Task: estimate the r²SCAN-D4/SMD//B3LYP-D4 result for CH$_{3}$C(O)OOH + GeH$_{2}$F(GeH$_{3}$) → CH$_{3}$COOH + GeHF(OH)(GeH$_{3}$) (in water) (undissociated solutes at 1 mol L⁻¹ in pure water, no explicit solvent molecules) (remark: checked against only a few measurements).
Answer: change in Gibbs energy on reaction at 25 °C -367.6 kJ/mol

Q: What does DLPNO-CCSD(T)/CBS//B3LYP-D4 plus ωB97M-V/SMD solvation give for the aqueous reaction H2O2 + [Si(OH)3(OGa(OH)3)]⁻ → [Ga(OH)3(OOH)]⁻ + Si(OH)4 (undissociated solutes at 1 mol L⁻¹ in pure water, no explicit solvent molecules) (remark: checked against only a few measurements)?
A: The change in Gibbs energy on reaction at 25 °C is 20.1 kJ/mol.

Q: What does PBE0-D3(BJ)/SMD//B3LYP-D4 give for H$_{2}$O + In(OH)$_{2}$(SbH$_{2}$)(H$_{2}$O) → In(OH)$_{3}$(H$_{2}$O) + SbH$_{3}$ (in water) (undissociated solutes at 1 mol L⁻¹ in pure water, no explicit solvent molecules) (remark: checked against only a few measurements)?
A: The change in Gibbs energy on reaction at 25 °C is 65.9 kJ/mol.

Q: What does LC-ωPBE-D3(BJ)/SMD//B3LYP-D4 give for HF + SiH(OH)(GeH$_{3}$)(SiH$_{3}$) → SiF(OH)(GeH$_{3}$)(SiH$_{3}$) + H$_{2}$ (in water) (undissociated solutes at 1 mol L⁻¹ in pure water, no explicit solvent molecules) (remark: checked against only a few measurements; the continuum hydrates HF too weakly)?
A: The change in Gibbs energy on reaction at 25 °C is -103.5 kJ/mol.

Q: What does PBE0-D3(BJ)/SMD//B3LYP-D4 give for HF + Si(OH)$_{3}$(OBF$_{2}$) → BF$_{3}$ + Si(OH)$_{4}$ (in water) (undissociated solutes at 1 mol L⁻¹ in pure water, no explicit solvent molecules) (remark: ωB97M-V favors borates' fluorination far too much, to judge by measurements; the continuum hydrates HF too weakly)?
A: The change in Gibbs energy on reaction at 25 °C is -12.0 kJ/mol.

Q: What does ωB97M-V/C-PCM//B3LYP-D4 give for NH$_{2}$OH + Si(OH)$_{2}$(GeH$_{3}$)$_{2}$ → Si(OH)$_{2}$(GeH$_{3}$)(ONH$_{2}$) + GeH$_{4}$ (in water) (undissociated solutes at 1 mol L⁻¹ in pure water, no explicit solvent molecules) (remark: checked against only a few measurements)?
A: The change in Gibbs energy on reaction at 25 °C is -98.7 kJ/mol.

Q: What does ωB97M-V/SMD//B3LYP-D4 give for HF + SiH(GeH$_{3}$)(SiH$_{3}$)$_{2}$ → SiF(GeH$_{3}$)(SiH$_{3}$)$_{2}$ + H$_{2}$ (in water) (undissociated solutes at 1 mol L⁻¹ in pure water, no explicit solvent molecules) (remark: checked against only a few measurements; the continuum hydrates HF too weakly)?
A: The change in Gibbs energy on reaction at 25 °C is -67.3 kJ/mol and the ΔE$_{elec}$ of reaction is -62.5 kJ/mol.

Q: What does LC-ωPBE-D3(BJ)/SMD//B3LYP-D4 give for HF + Si(OH)$_{4}$ → H$_{2}$O + SiF(OH)$_{3}$ (in water) (undissociated solutes at 1 mol L⁻¹ in pure water, no explicit solvent molecules) (remark: checked against only a few measurements; the continuum hydrates HF too weakly)?
A: The change in Gibbs energy on reaction at 25 °C is -33.0 kJ/mol.

Q: What does r²SCAN-D4/SMD//B3LYP-D4 give for NH$_{2}$OH + Si(OH)$_{3}$(OSiH$_{3}$) → Si(OH)$_{3}$(ONH$_{2}$) + SiH$_{3}$(OH) (in water) (undissociated solutes at 1 mol L⁻¹ in pure water, no explicit solvent molecules) (remark: checked against only a few measurements)?
A: The change in Gibbs energy on reaction at 25 °C is 17.8 kJ/mol.

Q: What does PBE0-D3(BJ)/SMD//B3LYP-D4 give for the aqueous reaction NH3 + Ge(OH)3(OGe(OH)3) → Ge(OH)3(NH2) + Ge(OH)4 (undissociated molecules at 1 mol/L in pure water, no explicit solvent) (remark: checked against only a few measurements)?
A: The change in Gibbs energy on reaction at 25 °C is 13.9 kJ/mol.

Task: estimate the LC-ωPBE-D3(BJ)/SMD//B3LYP-D4 result for the formation of InFCl2(H2O) and SbH3 from HF and InCl2(SbH2)(H2O) in aqueous solution (1 M undissociated species in pure water, implicit solvent only) (remark: checked against only a few measurements; the continuum hydrates HF too weakly).
Answer: change in Gibbs energy on reaction at 25 °C 21.3 kJ/mol

Task: estimate the r²SCAN-D4/SMD//B3LYP-D4 result for H$_{2}$O + SiH$_{2}$(OH)(SbH$_{2}$) → SiH$_{2}$(OH)$_{2}$ + SbH$_{3}$ (in water) (undissociated solutes at 1 mol L⁻¹ in pure water, no explicit solvent molecules) (remark: checked against only a few measurements).
Answer: change in Gibbs energy on reaction at 25 °C -81.3 kJ/mol